DFT results

RPBE run on zinc at the Σ5 (310)[001] symmetric tilt grain boundary in fcc rhodium, one solute per 0.91 nm² of boundary area (remark: the same calculation in r2SCAN missed its lab check) finished: min E_seg vs. substitutional solute in bulk Rh (E_seg < 0: segregation favored) = -0.14 eV